First-principles data

The (010) facet of monoclinic zirconium dioxide [P2₁/c] (5.2 Å film) was studied in DFT-PBE, where its γ_surf equals 2.15 J m⁻². Experimentally, ZrO2 (monoclinic, P21/c) has a mean surface energy of 3.4 J/m² (surface enthalpy, anhydrous surface, averaged over facets, calorimetry on nanoparticles).
A sheet of Hf2SSe2Te [Pm] (1 layer) was studied in DFT (LDA) (remark: doubtful), where its electronic density of states near the Fermi level (within about 0.2 eV) equals 0.116 states/eV per atom.
SrBa₃H₆N₂Se₁₂ [P-6] was studied in DFT-PBE, where its largest normal-mode wavenumber at the simulation cell's Brillouin-zone center equals 2259 1/cm.
A slab model of the (110) surface of Cu (copper) (about 10 Å thick, with Rh for the outermost Cu) was studied in DFT-PBEsol, where its WF equals 4.95 eV.